Relaxed structures from a DFT study of a regular Al-O bond near the interface of SiO2 on the polar faces of Al0.25Ga0.75N

They can include metastable forms and reference structures, such as a clean host or a free molecule. Learned potentials proposed many of the starting structures, and made any amorphous part.

A reaction's end (Al20Ga59H8N75O74Si33), relaxed in r2SCAN:
269
Lattice="11.4786 0 0 -0.4415 11.4701 0 0.8757 -0.6175 24.9292" pbc="T T T"
N 2.272 8.838 0.429
N 8.471 7.178 0.485
N 4.596 11.057 0.569
N 9.376 4.155 0.665
N 6.219 4.893 0.73
N 3.271 5.716 0.7
N 0.133 6.445 0.682
N 5.401 7.929 0.666
N 1.008 3.392 0.829
N 10.729 9.562 0.824
N 7.758 10.319 0.82
N 1.848 0.411 0.851
N 10.348 1.133 0.914
N 7.198 1.901 0.85
N 4.106 2.698 0.944
Ga 8.007 5.405 1.242
Ga 1.894 7.029 1.247
Ga 10.268 7.712 1.217
Ga 4.069 9.294 1.199
Ga 6.766 0.082 1.33
Ga 3.715 0.847 1.29
Ga 11.127 4.697 1.318
Ga 7.193 8.513 1.294
Al 1.024 10.064 1.268
Al 0.566 1.656 1.444
Ga 8.985 2.391 1.387
Ga 2.758 3.976 1.411
Al 4.995 6.172 1.359
Al 9.458 10.853 1.415
Ga 5.885 3.168 1.485
N 8.004 5.45 3.226
N 1.944 7.015 3.232
N 10.245 7.723 3.194
N 7.128 8.486 3.239
N 4.077 9.227 3.199
N 1.071 9.986 3.183
N 6.743 0.09 3.28
N 3.695 0.856 3.266
N 0.598 1.648 3.307
N 8.943 2.409 3.33
N 2.777 4.001 3.342
N 11.14 4.692 3.262
N 4.978 6.22 3.258
N 9.414 10.797 3.289
N 5.879 3.209 3.396
Al 5.392 7.989 3.848
Ga 10.752 9.503 3.845
Ga 1.919 0.33 3.861
Ga 10.293 1.128 3.906
Ga 7.178 1.876 3.948
Ga 4.09 2.657 3.927
Ga 1.002 3.442 3.93
Ga 9.363 4.213 3.906
Al 6.288 4.979 3.905
Al 3.233 5.752 3.889
Ga 0.135 6.483 3.852
Ga 8.484 7.224 3.872
Al 2.352 8.762 3.86
Ga 7.629 10.276 3.893
Ga 4.542 11.021 3.897
N 1.903 0.342 5.81
N 10.282 1.12 5.839
N 6.288 4.977 5.8
N 3.2 5.762 5.789
N 0.154 6.454 5.822
N 8.487 7.248 5.823
N 5.378 8.03 5.759
N 2.371 8.743 5.783
N 10.74 9.515 5.793
N 7.585 10.313 5.847
N 7.156 1.844 5.884
N 4.079 2.656 5.867
N 0.963 3.454 5.86
N 9.41 4.22 5.853
N 4.563 11.01 5.865
Ga 0.578 1.633 6.441
Ga 8.945 2.405 6.435
Ga 2.75 3.97 6.444
Al 11.15 4.707 6.438
Al 1.894 6.989 6.398
Ga 10.269 7.737 6.431
Al 4.103 9.255 6.434
Ga 1.026 10.026 6.434
Ga 9.391 10.788 6.413
Al 6.729 0.092 6.46
Ga 3.669 0.848 6.455
Ga 5.862 3.191 6.473
Ga 8.042 5.465 6.495
Ga 4.973 6.251 6.492
Ga 7.14 8.509 6.471
N 11.148 4.681 8.322
N 1.895 6.971 8.287
N 4.136 9.23 8.349
N 9.388 10.782 8.348
N 6.72 0.113 8.355
N 3.637 0.894 8.416
N 0.605 1.593 8.384
N 8.938 2.394 8.356
N 5.827 3.229 8.43
N 2.78 3.933 8.381
N 7.992 5.44 8.447
N 10.236 7.756 8.374
N 7.097 8.485 8.434
N 1.026 10.085 8.409
N 5.02 6.25 8.483
Ga 10.268 1.111 8.944
Al 4.08 2.688 8.931
Ga 0.108 6.478 8.945
Ga 2.348 8.737 8.934
Al 1.909 0.379 8.975
Ga 7.171 1.912 9.007
Ga 1 3.408 9.007
Ga 9.379 4.176 8.997
Ga 3.22 5.714 9.047
Ga 10.705 9.528 8.999
Ga 7.612 10.286 8.975
Ga 4.526 11.035 9
Al 6.276 4.954 9.119
Ga 8.47 7.234 9.072
Al 5.388 8.01 9.133
N 4.05 2.717 10.783
N 1.922 0.392 10.926
N 10.265 1.127 10.852
N 9.392 4.111 10.918
N 0.126 6.498 10.85
N 2.323 8.707 10.879
N 7.642 10.296 10.892
N 7.227 1.915 10.957
N 0.962 3.329 10.959
N 3.166 5.745 11.002
N 8.476 7.229 11.011
N 10.725 9.564 10.994
N 4.497 11.021 10.991
N 6.274 4.928 11.085
N 5.319 8.081 11.115
Ga 1.054 10.045 11.325
Ga 3.732 0.967 11.39
Al 1.829 6.976 11.446
Ga 6.749 0.12 11.511
Al 0.513 1.565 11.514
Al 8.986 2.373 11.539
Ga 11.156 4.692 11.458
Ga 9.376 10.842 11.5
Ga 5.795 3.081 11.585
Ga 2.724 3.917 11.637
Ga 8.111 5.408 11.65
Ga 10.267 7.729 11.69
Ga 7.182 8.541 11.662
Al 3.934 9.329 11.693
Ga 4.936 6.226 11.773
O 11.729 1.017 13.145
O 5.163 2.056 13.068
O 9.301 2.154 13.236
H 2.753 3.795 13.162
O 1.514 6.912 13.217
H 10.364 7.856 13.209
O 3.019 9.598 13.235
O 6.924 -0.103 13.279
O 11.31 5.126 13.258
O 8.627 5.226 13.384
H 0.814 6.16 13.416
O 7.552 8.911 13.428
O 5.001 6.154 13.623
O 9.113 11.055 13.645
Si 10.311 1.105 13.918
H 2.127 7.087 13.972
Si 7.542 10.41 13.999
Si 9.996 5.204 14.209
Si 5.278 2.268 14.677
Si 3.182 9.253 14.823
O 6.423 3.43 14.887
Si 4.266 6.313 15.043
O 3.305 7.637 14.961
O 3.783 2.642 15.193
O 10.167 3.97 15.229
O 3.122 5.166 15.248
O 10.095 6.526 15.177
O 4.58 9.919 15.19
O 10.657 1.447 15.463
O 5.701 0.994 15.565
O 7.101 10.531 15.557
O 1.202 3.243 15.666
Si 2.755 3.7 15.841
O 1.946 9.604 15.831
Si 11.117 2.931 15.996
O 7.844 5.522 15.999
Si 5.565 10.933 15.954
Si 7.201 4.011 16.186
O 5.22 6.476 16.37
Si 9.009 6.651 16.357
O 8.693 8.245 16.593
O 10.946 9.695 16.695
O 8.221 2.926 16.82
Si 1.016 9.438 17.171
O 6.043 4.194 17.312
O 3.025 3.773 17.413
Si 9.51 9.394 17.424
O 5.211 10.668 17.49
O 10.725 3.036 17.574
Si 5.704 5.714 17.752
O 9.579 6.174 17.797
O 8.599 10.706 17.757
O 1.115 7.973 17.919
Si 9.191 2.926 18.135
O 1.498 10.576 18.241
O 7.026 6.252 18.571
Si 3.186 4.63 18.755
O 4.453 5.648 18.758
O 1.894 5.582 18.936
O 9.955 8.901 18.909
Si 5.511 -0.383 19.037
O 9.066 1.565 18.973
Si 8.547 5.758 18.981
Si 8.559 0.045 19.108
O 8.713 4.146 19.108
O 4.549 0.923 19.164
Si 1.448 7.099 19.274
O 6.997 0.07 19.431
Si 1.754 -0.335 19.765
O 3.435 3.473 19.839
O 4.55 9.758 19.835
O 2.138 1.223 19.954
O 2.673 7.863 20
Si 3.621 1.892 20.1
Si 10.059 9.826 20.248
O 11.269 10.883 20.202
O 9.007 6.488 20.339
O 11.671 6.868 20.298
O 8.753 10.749 20.388
Si 3.34 9.145 20.731
O 2.236 10.324 20.812
Si 10.295 7.112 21.105
O 10.198 8.704 21.379
O 4.341 1.928 21.538
O 5.759 -0.254 22.091
O 3.661 8.677 22.259
Si 5.24 1.164 22.614
O 10.165 6.452 22.614
O 6.163 8.629 23.132
O 5.338 4.172 23.221
O 1.553 7.309 23.212
O 11.487 4.243 23.27
O 2.742 4.707 23.317
O 6.447 1.929 23.386
O 10.17 1.908 23.364
O 8.772 4.105 23.354
O 7.407 6.253 23.38
O 8.184 -0.566 23.548
O 1.531 0.882 23.474
O 4.683 6.599 23.514
O 8.743 8.328 23.534
Si 2.683 8.386 23.54
Ga 6 10.361 23.517
O 1.978 9.865 23.649
O 10.321 10.355 23.603
O 4.112 0.655 23.743
Ga 7.012 3.718 23.717
Ga 1.173 5.569 23.658
Si 8.963 6.744 23.673
Si 10.195 3.454 23.777
Si 4.193 5.071 23.826
Si 6.15 7.23 23.817
Ga 11.265 0.597 23.863
Si 2.694 -0.055 24.02
Si 8.849 9.856 23.977
H 1.912 2.762 24.733
H 11.551 9.038 24.732
H 8.032 1.259 24.754
H 5.075 2.13 24.861

A reaction's end (Al20Ga59H8N75O74Si33), relaxed in r2SCAN:
269
Lattice="11.4786 0 0 -0.4415 11.4701 0 0.8757 -0.6175 24.9292" pbc="T T T"
N 2.309 8.832 0.44
N 8.5 7.168 0.497
N 4.632 11.061 0.569
N 9.416 4.15 0.671
N 6.251 4.891 0.735
N 3.306 5.714 0.709
N 0.17 6.44 0.693
N 5.43 7.933 0.673
N 1.046 3.392 0.835
N 10.763 9.557 0.835
N 7.794 10.329 0.842
N 1.89 0.417 0.861
N 10.387 1.129 0.915
N 7.237 1.903 0.852
N 4.144 2.694 0.938
Ga 8.043 5.396 1.245
Ga 10.305 7.706 1.223
Ga 4.104 9.299 1.202
Ga 6.799 0.085 1.333
Ga 3.756 0.847 1.294
Ga 11.166 4.695 1.327
Ga 1.931 7.027 1.255
Ga 7.228 8.515 1.296
Al 1.062 10.064 1.264
Al 0.604 1.656 1.446
Ga 9.027 2.387 1.391
Ga 2.799 3.972 1.413
Al 5.031 6.172 1.362
Al 9.5 10.853 1.425
Ga 5.921 3.167 1.484
N 8.055 5.443 3.23
N 1.992 7.012 3.243
N 10.298 7.718 3.202
N 7.179 8.483 3.245
N 4.126 9.226 3.206
N 1.121 9.983 3.184
N 6.791 0.09 3.285
N 3.745 0.856 3.271
N 0.645 1.647 3.309
N 8.994 2.405 3.337
N 2.826 3.997 3.348
N 11.19 4.689 3.273
N 5.025 6.217 3.265
N 9.468 10.796 3.297
N 5.926 3.204 3.396
Al 5.443 7.987 3.847
Ga 10.805 9.5 3.846
Ga 1.968 0.329 3.858
Ga 10.345 1.125 3.916
Ga 7.228 1.875 3.949
Ga 4.14 2.654 3.932
Ga 1.051 3.437 3.936
Ga 9.414 4.209 3.913
Al 6.34 4.973 3.902
Al 3.28 5.747 3.894
Ga 0.187 6.479 3.863
Ga 8.537 7.217 3.871
Al 2.402 8.76 3.864
Ga 7.682 10.276 3.889
Ga 4.591 11.021 3.9
N 1.963 0.342 5.804
N 6.356 4.967 5.797
N 3.254 5.755 5.799
N 0.22 6.447 5.841
N 8.556 7.236 5.822
N 5.441 8.024 5.76
N 2.431 8.739 5.792
N 10.804 9.51 5.796
N 7.651 10.313 5.845
N 10.346 1.117 5.852
N 7.216 1.842 5.884
N 4.137 2.652 5.876
N 1.021 3.446 5.868
N 9.473 4.217 5.862
N 4.622 11.009 5.869
Ga 9.005 2.403 6.436
Al 1.958 6.989 6.415
Ga 10.335 7.735 6.433
Ga 7.215 8.505 6.449
Al 4.167 9.253 6.431
Ga 1.088 10.032 6.434
Ga 9.459 10.782 6.42
Al 6.793 0.089 6.453
Ga 3.722 0.842 6.462
Ga 0.648 1.626 6.456
Ga 5.923 3.186 6.476
Ga 2.804 3.96 6.452
Al 11.213 4.696 6.452
Ga 8.106 5.459 6.504
Ga 5.038 6.235 6.47
N 6.798 0.11 8.348
N 11.221 4.666 8.343
N 1.971 6.977 8.325
N 4.217 9.223 8.348
N 3.697 0.885 8.42
N 0.687 1.583 8.401
N 9.003 2.394 8.356
N 5.894 3.222 8.435
N 2.836 3.92 8.394
N 10.319 7.756 8.378
N 7.197 8.477 8.403
N 1.104 10.098 8.399
N 9.473 10.772 8.36
N 8.064 5.436 8.464
N 5.096 6.22 8.454
Ga 10.344 1.119 8.926
Al 4.146 2.674 8.933
Ga 0.164 6.463 8.941
Ga 2.415 8.779 8.93
Al 1.981 0.368 9.042
Ga 7.239 1.907 9.009
Ga 9.45 4.165 9.02
Ga 3.31 5.69 9.02
Ga 10.816 9.524 9.02
Ga 7.686 10.278 8.955
Ga 4.6 11.047 8.983
Ga 1.062 3.384 9.055
Al 6.348 4.942 9.129
Ga 8.56 7.233 9.077
Al 5.497 7.974 9.06
N 10.33 1.138 10.83
N 4.117 2.712 10.773
N 9.47 4.098 10.938
N 0.215 6.497 10.867
N 2.42 8.74 10.892
N 7.728 10.289 10.883
N 2.005 0.384 11
N 7.287 1.912 10.958
N 1.02 3.289 11.02
N 3.244 5.732 11.008
N 8.595 7.227 11.017
N 5.482 8.003 10.979
N 10.851 9.558 11.004
N 4.584 11.017 10.965
N 6.336 4.923 11.121
Al 1.934 6.987 11.195
Ga 9.484 10.832 11.366
Ga 6.836 0.112 11.512
Ga 3.83 0.973 11.457
Ga 11.237 4.681 11.532
Al 4.159 9.248 11.482
Al 0.552 1.501 11.595
Al 9.047 2.358 11.554
Ga 5.85 3.064 11.59
Ga 7.286 8.525 11.64
Ga 1.16 10.046 11.59
Ga 2.789 3.888 11.652
Ga 8.197 5.405 11.658
Ga 10.371 7.737 11.722
Ga 5.007 6.228 11.783
O 11.601 0.723 13.141
O 5.118 2.016 13.051
O 9.306 2.044 13.237
H 2.891 3.833 13.171
H 10.534 7.888 13.237
O 3.883 8.906 13.187
O 6.912 -0.078 13.277
O 11.393 5.184 13.263
O 8.696 5.267 13.384
O 7.451 8.883 13.421
H 4.447 8.141 13.451
O 1.613 9.83 13.519
O 4.834 6.453 13.648
Si 10.22 0.964 14.009
H 0.912 10.255 14.042
O 8.955 10.983 14.038
Si 7.381 10.353 14.086
Si 10.087 5.255 14.197
Si 5.232 2.322 14.661
Si 2.858 9.329 14.726
O 6.342 3.532 14.777
O 3.907 10.549 14.949
Si 4.087 6.452 15.112
O 3.736 2.701 15.158
O 10.171 3.993 15.196
O 3.034 5.219 15.218
O 10.088 6.556 15.196
O 3.188 7.799 15.2
O 10.681 1.455 15.478
O 6.591 10.293 15.516
O 5.751 1.137 15.619
O 1.174 3.253 15.673
Si 2.709 3.751 15.83
O 7.754 5.587 15.927
O 1.763 9.637 15.946
Si 5.162 11.012 15.852
Si 11.087 2.952 15.99
Si 7.124 4.079 16.1
Si 8.938 6.672 16.312
O 5.087 6.505 16.414
O 8.575 8.255 16.523
O 8.161 2.993 16.7
O 10.808 9.715 16.699
O 5.971 4.216 17.238
Si 0.854 9.454 17.247
O 2.991 3.811 17.399
Si 9.36 9.407 17.367
O 4.735 10.632 17.357
O 10.639 3.049 17.557
O 8.427 10.717 17.608
Si 5.598 5.705 17.757
O 9.467 6.2 17.772
Si 9.08 2.942 18.049
O 0.956 7.989 17.984
O 1.28 10.591 18.348
O 6.922 6.249 18.563
O 8.878 1.564 18.845
Si 3.079 4.621 18.776
O 4.386 5.585 18.811
Si 5.249 -0.382 18.899
Si 8.352 0.049 18.945
O 1.789 5.583 18.936
Si 8.443 5.753 18.948
O 9.768 8.939 18.871
O 8.599 4.139 19.044
O 6.773 0.051 19.15
O 4.335 0.947 19.113
Si 1.343 7.098 19.295
O 4.358 9.81 19.808
Si 1.557 -0.364 19.882
O 3.225 3.444 19.86
O 2.6 7.815 20.014
O 2 1.172 20.133
Si 3.474 1.876 20.138
Si 9.827 9.851 20.219
O 8.915 6.435 20.327
O 11.572 6.914 20.331
O 8.509 10.771 20.259
O 11.056 10.892 20.303
Si 3.212 9.128 20.73
O 2.029 10.223 20.882
Si 10.167 7.124 21.087
O 9.934 8.708 21.338
O 4.329 1.922 21.509
O 5.798 -0.241 22.063
O 3.641 8.678 22.241
Si 5.251 1.17 22.58
O 10.122 6.466 22.599
O 6.154 8.636 23.136
O 5.362 4.188 23.219
O 1.563 7.31 23.236
O 11.497 4.263 23.267
O 2.764 4.699 23.333
O 6.452 1.94 23.361
O 10.207 1.906 23.37
O 8.795 4.101 23.371
O 7.405 6.245 23.392
O 1.56 0.873 23.485
O 4.686 6.61 23.528
Si 2.706 8.377 23.549
Ga 6.024 10.376 23.498
O 8.213 -0.568 23.556
O 8.721 8.319 23.6
O 10.347 10.336 23.61
O 4.142 0.642 23.724
Ga 7.031 3.721 23.713
Ga 1.197 5.568 23.664
Si 8.959 6.734 23.694
O 2.002 9.855 23.695
Si 10.223 3.453 23.782
Si 4.214 5.075 23.835
Si 6.158 7.238 23.823
Ga 11.293 0.582 23.86
Si 2.727 -0.059 24.03
Si 8.872 9.853 23.999
H 1.95 2.765 24.739
H 11.584 9.031 24.743
H 8.076 1.259 24.755
H 5.117 2.121 24.854

A reaction's end (Al20Ga59H8N75O74Si33), relaxed in HSE06:
269
Lattice="11.4786 0 0 -0.4415 11.4701 0 0.8757 -0.6175 24.9292" pbc="T T T"
N 2.28 8.839 0.443
N 8.475 7.183 0.49
N 4.599 11.06 0.585
N 9.379 4.159 0.677
N 6.22 4.894 0.739
N 3.275 5.717 0.709
N 0.14 6.446 0.696
N 5.404 7.932 0.68
N 1.011 3.393 0.843
N 10.734 9.564 0.836
N 7.759 10.319 0.839
N 1.855 0.412 0.868
N 10.348 1.138 0.928
N 7.199 1.905 0.865
N 4.109 2.696 0.955
Ga 8.007 5.41 1.244
Ga 10.273 7.714 1.225
Ga 4.073 9.297 1.209
Ga 6.769 0.085 1.342
Ga 3.72 0.848 1.307
Ga 11.131 4.699 1.327
Ga 1.9 7.032 1.255
Ga 7.196 8.512 1.302
Al 1.029 10.064 1.276
Ga 8.985 2.396 1.397
Ga 2.763 3.976 1.417
Al 4.997 6.173 1.366
Al 9.464 10.856 1.423
Al 0.569 1.656 1.454
Ga 5.885 3.172 1.494
N 8.005 5.452 3.229
N 1.945 7.016 3.238
N 10.246 7.723 3.199
N 7.129 8.486 3.245
N 4.078 9.228 3.206
N 1.073 9.985 3.191
N 6.743 0.092 3.289
N 3.697 0.857 3.279
N 0.6 1.648 3.315
N 8.942 2.411 3.337
N 2.779 4.002 3.348
N 11.14 4.693 3.269
N 4.978 6.221 3.263
N 9.415 10.796 3.295
N 5.879 3.21 3.403
Ga 10.752 9.502 3.846
Ga 1.921 0.329 3.865
Ga 10.292 1.128 3.905
Ga 4.091 2.66 3.933
Ga 1.002 3.445 3.932
Ga 9.363 4.215 3.909
Al 6.289 4.98 3.908
Al 3.234 5.753 3.893
Ga 0.137 6.484 3.855
Ga 8.483 7.224 3.876
Al 5.392 7.989 3.852
Al 2.355 8.76 3.864
Ga 7.628 10.276 3.894
Ga 4.543 11.021 3.904
Ga 7.179 1.877 3.953
N 1.902 0.34 5.813
N 10.28 1.119 5.838
N 6.287 4.976 5.801
N 3.2 5.76 5.791
N 0.153 6.454 5.823
N 8.485 7.247 5.824
N 5.377 8.028 5.76
N 2.37 8.742 5.785
N 10.738 9.513 5.793
N 7.583 10.312 5.847
N 7.154 1.844 5.886
N 4.077 2.655 5.871
N 0.962 3.454 5.86
N 9.408 4.22 5.854
N 4.56 11.009 5.868
Ga 0.575 1.633 6.435
Ga 8.944 2.404 6.433
Ga 2.748 3.97 6.444
Al 11.149 4.705 6.436
Al 1.894 6.986 6.396
Ga 10.267 7.735 6.429
Al 4.103 9.252 6.432
Ga 1.023 10.024 6.431
Ga 9.389 10.787 6.409
Al 6.728 0.09 6.458
Ga 3.667 0.847 6.455
Ga 5.859 3.191 6.471
Ga 8.04 5.465 6.493
Ga 4.972 6.25 6.49
Ga 7.137 8.509 6.469
N 11.144 4.678 8.318
N 1.893 6.968 8.284
N 4.133 9.226 8.344
N 9.382 10.779 8.341
N 6.716 0.112 8.351
N 3.633 0.89 8.414
N 0.599 1.592 8.375
N 8.934 2.393 8.351
N 5.823 3.228 8.426
N 2.776 3.932 8.379
N 7.988 5.438 8.442
N 10.231 7.752 8.369
N 7.094 8.483 8.429
N 1.021 10.079 8.404
N 5.017 6.248 8.478
Ga 10.263 1.108 8.934
Al 4.077 2.688 8.925
Ga 0.105 6.475 8.935
Ga 2.347 8.733 8.926
Al 1.899 0.376 8.958
Ga 7.167 1.91 9
Ga 0.996 3.404 9
Ga 9.375 4.173 8.989
Ga 3.219 5.713 9.043
Ga 10.696 9.525 8.99
Ga 7.607 10.284 8.968
Ga 4.525 11.029 8.988
Al 6.272 4.953 9.116
Ga 8.464 7.231 9.067
Al 5.386 8.006 9.127
N 10.257 1.122 10.838
N 4.047 2.709 10.777
N 0.123 6.494 10.838
N 1.908 0.385 10.905
N 7.222 1.912 10.946
N 0.955 3.326 10.949
N 9.388 4.111 10.907
N 2.315 8.706 10.87
N 7.635 10.296 10.882
N 3.163 5.743 10.995
N 8.47 7.226 11.003
N 10.715 9.563 10.981
N 4.49 11.017 10.978
N 6.269 4.925 11.079
N 5.316 8.077 11.107
Ga 3.712 0.953 11.34
Ga 1.04 10.041 11.297
Al 1.825 6.973 11.432
Ga 6.742 0.119 11.501
Al 0.502 1.561 11.494
Al 8.983 2.371 11.521
Ga 11.15 4.689 11.452
Ga 9.368 10.841 11.491
Ga 5.792 3.077 11.58
Ga 2.719 3.911 11.624
Ga 8.106 5.404 11.642
Ga 10.263 7.725 11.674
Ga 7.178 8.542 11.651
Al 3.93 9.324 11.682
Ga 4.932 6.223 11.766
O 11.723 0.999 13.12
O 5.178 2.089 13.073
O 9.31 2.157 13.213
H 2.748 3.784 13.153
O 11.299 5.137 13.244
O 1.511 6.911 13.203
H 10.368 7.853 13.198
O 3.033 9.584 13.229
O 6.912 -0.11 13.265
O 8.626 5.222 13.375
H 0.811 6.172 13.402
O 7.551 8.919 13.413
O 4.997 6.152 13.616
O 9.099 11.063 13.625
Si 10.311 1.105 13.896
H 2.126 7.085 13.952
Si 7.532 10.414 13.986
Si 9.991 5.206 14.2
Si 5.28 2.275 14.679
Si 3.184 9.241 14.815
O 6.419 3.433 14.906
O 3.305 7.627 14.95
Si 4.266 6.305 15.035
O 3.785 2.641 15.202
O 10.178 3.976 15.219
O 3.126 5.157 15.236
O 10.081 6.526 15.168
O 4.571 9.915 15.197
O 10.663 1.452 15.436
O 7.092 10.533 15.543
O 5.696 0.99 15.551
O 1.205 3.238 15.66
Si 2.755 3.698 15.838
O 1.947 9.584 15.825
Si 5.558 10.934 15.945
Si 11.12 2.929 15.981
O 7.837 5.527 16
Si 7.2 4.016 16.195
O 5.214 6.462 16.367
Si 9.004 6.651 16.352
O 8.698 8.245 16.593
O 10.956 9.678 16.693
O 8.229 2.938 16.816
Si 1.024 9.425 17.167
O 6.052 4.195 17.327
O 3.01 3.792 17.409
Si 9.519 9.39 17.419
O 5.209 10.675 17.484
O 10.727 3.025 17.559
O 8.617 10.706 17.747
Si 5.704 5.713 17.752
O 9.572 6.172 17.788
O 1.129 7.969 17.927
Si 9.197 2.929 18.126
O 1.501 10.571 18.229
O 7.025 6.25 18.572
Si 3.187 4.629 18.757
O 4.453 5.647 18.756
O 9.958 8.904 18.904
Si 5.521 -0.392 19.033
O 9.059 1.567 18.958
O 1.899 5.578 18.964
Si 8.547 5.756 18.974
Si 8.57 0.044 19.092
O 8.725 4.146 19.102
O 4.57 0.918 19.175
Si 1.455 7.098 19.284
O 7.011 0.045 19.42
Si 1.764 -0.343 19.751
O 3.449 3.461 19.826
O 4.558 9.754 19.837
O 2.153 1.212 19.941
O 2.682 7.857 20.005
Si 3.632 1.884 20.097
Si 10.065 9.829 20.239
O 11.284 10.871 20.196
O 9.013 6.485 20.328
O 11.673 6.884 20.305
O 8.772 10.764 20.375
Si 3.347 9.14 20.73
O 2.243 10.316 20.796
Si 10.289 7.119 21.099
O 10.182 8.709 21.372
O 4.336 1.924 21.542
O 5.768 -0.24 22.114
O 3.658 8.679 22.261
Si 5.234 1.173 22.625
O 10.149 6.465 22.609
O 5.353 4.208 23.218
O 1.567 7.311 23.235
O 6.159 8.637 23.159
O 11.482 4.265 23.287
O 2.754 4.712 23.331
O 6.427 1.949 23.4
O 10.186 1.921 23.377
O 8.774 4.11 23.374
O 7.406 6.264 23.393
O 1.533 0.877 23.505
O 4.679 6.616 23.538
Ga 6.006 10.37 23.533
O 8.188 -0.562 23.578
O 8.738 8.336 23.55
Si 2.696 8.386 23.552
O 10.321 10.358 23.639
Ga 7.013 3.729 23.724
Ga 1.187 5.571 23.672
Si 8.961 6.753 23.68
O 1.995 9.866 23.67
O 4.11 0.661 23.753
Si 10.199 3.465 23.791
Si 4.201 5.084 23.837
Si 6.151 7.236 23.834
Ga 11.265 0.6 23.878
Si 2.7 -0.055 24.041
Si 8.849 9.858 24.002
H 1.913 2.753 24.749
H 11.556 9.047 24.747
H 8.033 1.259 24.771
H 5.083 2.119 24.873
